Calculations on the Cu(i)–Sn(Si) center in Si (N↑ − N↓ equivalent to 0 μB at q = +1 and 1 μB at q = 0) with HISS (remark: depends on the cell's size; such values missed their lab check) yield a lattice relaxation energy in charge state +1, starting from the relaxed structure of charge state 0 of 0.01 eV, a HR factor, q = +1, starting at the q = 0 geometry of 0.24, an effective phonon energy ħΩ in charge state +1, along the +1/0 configuration coordinate of 33 meV, a lattice relaxation energy in charge state 0, starting from the relaxed structure of charge state +1 of 0.01 eV, a HR factor, q = 0, starting at the q = +1 geometry of 0.24 and an effective phonon energy ħΩ in charge state 0, along the +1/0 configuration coordinate of 32 meV.

With DFT (r2SCAN), we obtain for Ta on Hf's site next to interstitial H in HfZrO4 (space group Pc) (net spin 1 μB at charge +1 and 0 μB at charge 0, in a metastable form at charge +1) (remark: one charge is never the lowest (negative U); from an extrapolated curve; such values missed their lab check) a lattice relaxation energy in charge state 0, starting from the relaxed structure of charge state +1 of 2.84 eV.

With hybrid DFT (HSE06), we obtain for the Si(N)–B(Si) center in β-Si3N4 (space group P63/m) (N site with 3 Si ligands, mean bond length 1.73 Å, net spin moment 0 μB when the charge is 0 and 1 μB when it is -1) (remark: the same atoms are lower as another defect; one charge is never the lowest (negative U); such values missed their lab check) a lattice relaxation energy in charge state 0, starting from the relaxed structure of charge state -1 of 1.10 eV, a HR factor, q = 0, starting at the q = -1 geometry of 20, an effective phonon energy ħΩ in charge state 0, along the 0/-1 configuration coordinate of 48 meV, a lattice relaxation energy in charge state -1, starting from the relaxed structure of charge state 0 of 1.45 eV, a HR factor, q = -1, starting at the q = 0 geometry of 38 and an effective phonon energy ħΩ in charge state -1, along the 0/-1 configuration coordinate of 34 meV.

With hybrid DFT (HSE06), we obtain for the point defect Sr(Ge) in Ge (remark: an unsure finite-size correction; not converged with the cell's size; a charge may not be stable; unreliable, as a larger cell changes the relaxation energy greatly; this method missed its lab check on levels) a structural relaxation energy after a defect of charge -1 captures an electron of 0.31 eV.

With HISS, we obtain for the point defect Y(Si) in 4H-SiC (at the k site of Si, total magnetic moment 1 μ_B for q = 0 and 0 μ_B for q = -1) (remark: such values missed their lab check) a lattice relaxation energy in charge state 0, starting from the relaxed structure of charge state -1 of 0.52 eV, a HR factor, q = 0, starting at the q = -1 geometry of 12, an effective phonon energy ħΩ in charge state 0, along the 0/-1 configuration coordinate of 39 meV, a lattice relaxation energy in charge state -1, starting from the relaxed structure of charge state 0 of 0.54 eV, a HR factor, q = -1, starting at the q = 0 geometry of 12 and an effective phonon energy ħΩ in charge state -1, along the 0/-1 configuration coordinate of 40 meV.

With HISS, we obtain for Zr on Ga's site in zinc-blende GaP (space group F-43m) (net spin 1 μB at charge 0 and 2 μB at charge -1) (remark: such values missed their lab check) a lattice relaxation energy in charge state 0, starting from the relaxed structure of charge state -1 of 0.08 eV, a HR factor, q = 0, starting at the q = -1 geometry of 3.1, an effective phonon energy ħΩ in charge state 0, along the 0/-1 configuration coordinate of 22 meV, a lattice relaxation energy in charge state -1, starting from the relaxed structure of charge state 0 of 0.08 eV, a HR factor, q = -1, starting at the q = 0 geometry of 3.0 and an effective phonon energy ħΩ in charge state -1, along the 0/-1 configuration coordinate of 22 meV.

Calculations on interstitial H next to interstitial O in monoclinic HfO2 (space group P21/c) (net spin 1 μB at charge -2 and 0 μB at charge -3, in a metastable form at charge -2) with DFT (r2SCAN) (remark: one charge is never the lowest (negative U); the pair isn't bound at some charges; such values missed their lab check) yield a lattice relaxation energy in charge state -2, starting from the relaxed structure of charge state -3 of 1.36 eV, a HR factor, q = -2, starting at the q = -3 geometry of 35, an effective phonon energy ħΩ in charge state -2, along the -2/-3 configuration coordinate of 34 meV, a lattice relaxation energy in charge state -3, starting from the relaxed structure of charge state -2 of 1.89 eV, a HR factor, q = -3, starting at the q = -2 geometry of 45 and an effective phonon energy ħΩ in charge state -3, along the -2/-3 configuration coordinate of 39 meV.

With DD-r2SCAN, we obtain for the O(i)–Ga(Zn) center in InGaZnO4 (space group P2/m) (cation-ordered cell, M = 0 μB at charge +1, M = 1 μB at charge 0, metastable structure in charge state +1) (remark: a lower electronic state was found; one charge is never the lowest (negative U); the pair isn't bound at some charges; such values missed their lab check) a lattice relaxation energy in charge state +1, starting from the relaxed structure of charge state 0 of 2.97 eV.

Calculations on the H(i)–O(N) center in GaN (spin magnetic moments of 1 and 0 μB in charge states +1 and 0, respectively, metastable in charge state +1) with DFT (r2SCAN) (remark: one charge is never the lowest (negative U); the pair isn't bound at some charges; such values missed their lab check) yield a lattice relaxation energy in charge state +1, starting from the relaxed structure of charge state 0 of 0.73 eV, a HR factor, q = +1, starting at the q = 0 geometry of 19, an effective phonon energy ħΩ in charge state +1, along the +1/0 configuration coordinate of 34 meV, a lattice relaxation energy in charge state 0, starting from the relaxed structure of charge state +1 of 1.07 eV, a HR factor, q = 0, starting at the q = +1 geometry of 22 and an effective phonon energy ħΩ in charge state 0, along the +1/0 configuration coordinate of 45 meV.

Calculations on the point defect As(O) in ZnO (N↑ − N↓ equivalent to 0 μB at q = +3 and 1 μB at q = +2) with HISS (remark: it has rearranged away from the named sites; the same atoms are lower as another defect; a lower electronic state was found; one charge is never the lowest (negative U); such values missed their lab check) yield a lattice relaxation energy in charge state +3, starting from the relaxed structure of charge state +2 of 2.08 eV.

With HISS, we obtain for the point defect N(O) in tetragonal GeO2 (N↑ − N↓ equivalent to 1 μB at q = 0 and 0 μB at q = -1) (remark: such values missed their lab check) a lattice relaxation energy in charge state 0, starting from the relaxed structure of charge state -1 of 1.29 eV, a HR factor, q = 0, starting at the q = -1 geometry of 23, an effective phonon energy ħΩ in charge state 0, along the 0/-1 configuration coordinate of 49 meV, a lattice relaxation energy in charge state -1, starting from the relaxed structure of charge state 0 of 1.29 eV, a HR factor, q = -1, starting at the q = 0 geometry of 22 and an effective phonon energy ħΩ in charge state -1, along the 0/-1 configuration coordinate of 52 meV.

Calculations on Hf on Mg's site in MgO (space group Fm-3m) (net spin 1 μB at charge +1 and 2 μB at charge 0) with HISS (remark: from an extrapolated curve; such values missed their lab check) yield a lattice relaxation energy in charge state 0, starting from the relaxed structure of charge state +1 of 1.31 eV and a HR factor, q = 0, starting at the q = +1 geometry of 16.

With HISS, we obtain for C on Al's site in wurtzite AlN (space group P63mc) (net spin 0 μB at charge -1 and 1 μB at charge -2, in a metastable form at charge -1) (remark: it has rearranged away from the named sites; one charge is never the lowest (negative U); such values missed their lab check) a lattice relaxation energy in charge state -1, starting from the relaxed structure of charge state -2 of 1.67 eV.

Calculations on Mo on Ti's site in tetragonal SrTiO3 (space group I4/mcm) (net spin 2 μB at charge 0 and 3 μB at charge -1) with DFT (r2SCAN) (remark: depends on the cell's size; may include a distortion of the host itself; such values missed their lab check) yield a lattice relaxation energy in charge state 0, starting from the relaxed structure of charge state -1 of 0.54 eV, a HR factor, q = 0, starting at the q = -1 geometry of 9.6, an effective phonon energy ħΩ in charge state 0, along the 0/-1 configuration coordinate of 37 meV, a lattice relaxation energy in charge state -1, starting from the relaxed structure of charge state 0 of 0.50 eV, a HR factor, q = -1, starting at the q = 0 geometry of 8.7 and an effective phonon energy ħΩ in charge state -1, along the 0/-1 configuration coordinate of 36 meV.

With HISS, we obtain for the V(O)–N(O) center in corundum (Al2O3) (N↑ − N↓ equivalent to 1 μB at q = 0 and 0 μB at q = -1) (remark: such values missed their lab check) a lattice relaxation energy in charge state 0, starting from the relaxed structure of charge state -1 of 1.77 eV, a HR factor, q = 0, starting at the q = -1 geometry of 29, an effective phonon energy ħΩ in charge state 0, along the 0/-1 configuration coordinate of 54 meV, a lattice relaxation energy in charge state -1, starting from the relaxed structure of charge state 0 of 1.68 eV, a HR factor, q = -1, starting at the q = 0 geometry of 29 and an effective phonon energy ħΩ in charge state -1, along the 0/-1 configuration coordinate of 51 meV.

With hybrid DFT (HSE06), we obtain for the point defect P(i) in trigonal Te (space group P3121) (remark: an unsure finite-size correction; a lower state may be missing; a charge may not be stable; unreliable, as a larger cell changes the relaxation energy greatly; this method missed its lab check on levels) a relaxation energy E_rel (hole capture, initial charge 0) of 0.33 eV and a ⟨ħω⟩ (h⁺ capture, initial q = 0) of 8 meV.

Calculations on the point defect Ti(B) in zinc-blende BN (N↑ − N↓ equivalent to 1 μB at q = 0 and 2 μB at q = -1) with DD-r2SCAN (remark: such values missed their lab check) yield a lattice relaxation energy in charge state 0, starting from the relaxed structure of charge state -1 of 0.50 eV, a HR factor, q = 0, starting at the q = -1 geometry of 4.0, an effective phonon energy ħΩ in charge state 0, along the 0/-1 configuration coordinate of 114 meV, a lattice relaxation energy in charge state -1, starting from the relaxed structure of charge state 0 of 0.50 eV, a HR factor, q = -1, starting at the q = 0 geometry of 4.0 and an effective phonon energy ħΩ in charge state -1, along the 0/-1 configuration coordinate of 114 meV.

Calculations on interstitial W in zinc-blende GaAs (space group F-43m) (net spin 1 μB at charge +1 and 0 μB at charge 0) with DFT (r2SCAN) (remark: such values missed their lab check) yield a lattice relaxation energy in charge state +1, starting from the relaxed structure of charge state 0 of 0.17 eV, a HR factor, q = +1, starting at the q = 0 geometry of 14, an effective phonon energy ħΩ in charge state +1, along the +1/0 configuration coordinate of 11 meV, a lattice relaxation energy in charge state 0, starting from the relaxed structure of charge state +1 of 0.17 eV, a HR factor, q = 0, starting at the q = +1 geometry of 12 and an effective phonon energy ħΩ in charge state 0, along the +1/0 configuration coordinate of 13 meV.

Calculations on Os on In's site in bixbyite In2O3 (space group Ia-3) (on the In site with 6 O neighbours at a mean 2.18 Å, net spin 3 μB at charge +2 and 2 μB at charge +1) with DD-r2SCAN (remark: such values missed their lab check) yield a lattice relaxation energy in charge state +2, starting from the relaxed structure of charge state +1 of 0.81 eV, a HR factor, q = +2, starting at the q = +1 geometry of 16, an effective phonon energy ħΩ in charge state +2, along the +2/+1 configuration coordinate of 46 meV, a lattice relaxation energy in charge state +1, starting from the relaxed structure of charge state +2 of 0.78 eV, a HR factor, q = +1, starting at the q = +2 geometry of 16 and an effective phonon energy ħΩ in charge state +1, along the +2/+1 configuration coordinate of 44 meV.

With DD-r2SCAN, we obtain for a vacancy of Ga next to interstitial H in beta-Ga2O3 (space group C2/m) (on the Ga site with 4 O neighbours at a mean 1.84 Å, net spin 2 μB at charge 0 and 1 μB at charge -1, in a metastable form at charge 0) (remark: one charge is never the lowest (negative U); the spin is unsure; such values missed their lab check) a lattice relaxation energy in charge state 0, starting from the relaxed structure of charge state -1 of 1.24 eV, a HR factor, q = 0, starting at the q = -1 geometry of 30, an effective phonon energy ħΩ in charge state 0, along the 0/-1 configuration coordinate of 35 meV, a lattice relaxation energy in charge state -1, starting from the relaxed structure of charge state 0 of 1.59 eV, a HR factor, q = -1, starting at the q = 0 geometry of 37 and an effective phonon energy ħΩ in charge state -1, along the 0/-1 configuration coordinate of 39 meV.

Calculations on a vacancy of O in ceria (CeO2) (space group Fm-3m) (net spin 1 μB at charge +1 and 2 μB at charge 0) with HISS (remark: such values missed their lab check) yield a lattice relaxation energy in charge state +1, starting from the relaxed structure of charge state 0 of 0.99 eV, a HR factor, q = +1, starting at the q = 0 geometry of 16, an effective phonon energy ħΩ in charge state +1, along the +1/0 configuration coordinate of 60 meV, a lattice relaxation energy in charge state 0, starting from the relaxed structure of charge state +1 of 0.97 eV, a HR factor, q = 0, starting at the q = +1 geometry of 17 and an effective phonon energy ħΩ in charge state 0, along the +1/0 configuration coordinate of 55 meV.

Calculations on the point defect Ag(Si) in quartz (SiO2) (space group P3221) (spin magnetic moments of 1 and 0 μB in charge states -2 and -3, respectively, metastable in charge state -2) with DD-r2SCAN (remark: an unsure charge correction; such values missed their lab check) yield a lattice relaxation energy in charge state -2, starting from the relaxed structure of charge state -3 of 1.85 eV and a lattice relaxation energy in charge state -3, starting from the relaxed structure of charge state -2 of 1.49 eV.